r²SCAN+rVV10//rev-vdW-DF2 gives the reaction Mo(CH2CHCH2)Cp(CO)2* + H* → Mo(CH2CHCH2)(CO)2* + CpH* on Mo(321) (remark: this method puts whole depositions too far uphill) a ΔE_r (each adsorbed species calculated separately) of -0.51 eV. rev-vdW-DF2 gives the reaction Sc(cyclo[CCHCHCHCH])* → Sc* + cyclo[CCHCHCHCH]* on Al/Sc-terminated Al3Sc(111) precovered with 13.8 Al per nm² (slab cell with a surface area of 1.16 nm²) (remark: this method puts whole depositions too far uphill; the surface itself rearranges) a ΔE_r (each adsorbed species calculated separately) of 2.00 eV. rev-vdW-DF2//r²SCAN+rVV10 gives the reaction Mo(C6H6)2 → C12H11Mo* + H* (by C-H scission, with the H going to the surface's N) on bare TiN(100) (1.16 nm² cell) (remark: not checked against measurements; a structure isn't fully relaxed) a reaction energy with the products still adsorbed, referenced to the separated reactants of 0.19 eV. ωB97M-V//r²SCAN+rVV10 predicts that the reaction OH* + EtOH → OEt* + H2O (EtOH = ethanol) on methylated a-SiO2 representing SiOCH, with surface densities of 2.8 nm⁻² for Si-CH3 and 1.4 nm⁻² for OH (in-plane cell area 1.45 nm²) (remark: not checked against measurements; one patch of a glass that a learned potential made; the slab may have a lower form) has a reaction energy with the products still adsorbed, referenced to the separated reactants of -0.53 eV, an overall reaction energy, separated reactants to separated products of -0.22 eV and a gaseous product desorption energy of 0.31 eV. r²SCAN+rVV10 gives the reaction Ru(dmpd)2 → C14H21Ru* + H* (by C-H scission; Ru(dmpd)2 = bis(2,4-dimethylpentadienyl)ruthenium) on bare (0001) face of ruthenium (in-plane cell area 1.01 nm²) (remark: not checked against measurements) an annealed-surface reaction energy, separated reactants to adsorbed products of -4.45 eV. r²SCAN+rVV10//rev-vdW-DF2 predicts that the reaction BH2OC(CH3)(CHC(CH3)(O))* → acac* + BH2* on Ir(211) (acac: acetylacetonate) (remark: not checked against measurements; a bond is so stretched that an adsorbate may be little more than its pieces) has a ΔE_r (each adsorbed species calculated separately) of -0.28 eV. RPBE//r²SCAN+rVV10 gives the reaction Cl* + H* → HCl(g) (recombinative desorption; both atoms leave one Si atom) with both atoms from the first of two neighbouring top atoms that aren't dimerised (SiH-Cl and SiH-H) on otherwise H-saturated Si(001)(2×1) (in-plane supercell area 2.36 nm²) (remark: not checked against measurements) an E_rxn to fully separated products of 1.85 eV, an E_rxn, adsorbed final state, no desorption of 1.82 eV and a ΔE_des of the gaseous product of 0.03 eV. r²SCAN+rVV10//rev-vdW-DF2 gives the reaction SiN(C(CH3)(NCH(CH3)2))(CH(CH3)2)* → iPr-amd* + Si* on Cu(111) (iPr-amd: N,N'-diisopropylacetamidinate) (remark: not checked against measurements) a ΔE_r (each adsorbed species calculated separately) of 0.66 eV.